formula, symmetry, theory, net magnetization [μB per atom]
TiSrBaF6, #12, r2SCAN+U, 0.00